Simulation summary

According to ωB97M-V//r²SCAN+rVV10, 1,2,4-triazole adsorbed on α-cristobalite SiO2(101) with 4.9 single silanols per nm² (0.61 intact molecules per nm²) (remark: the same calculation in r2SCAN+rVV10 missed its lab check) has an adsorbate binding energy Eb (more negative = stronger binding) of -1.12 eV.